Computed values

At the PBEsol level, ordered Sc0.5Al0.5N in R-3m shows a lattice parameter a of 3.033 Å, a lattice constant c of 14.70 Å, a theoretical density of 4.252 g cm⁻³ and a mean nearest-neighbor separation of 2.111 Å. According to PBE, ordered AlTa0.5Nb0.5O4 in C222 (under 3 GPa) has a lattice parameter a of 5.393 Å, a b-axis lattice constant of 9.474 Å, a lattice constant c of 5.393 Å, a theoretical density of 5.494 g cm⁻³, a mean nearest-neighbor separation of 1.933 Å and an avg. NN distance at the Al site (4 neighbors) of 1.928 Å.